Computed values

When BaZnCdO3 [Imm2] is calculated with HISS+SOC (remark: doubtful: it includes the strain energy of another functional's geometry), the energy of mixing from BaZn2O3 and BaCd2O3 in the Immm structure is 23.98 meV/atom.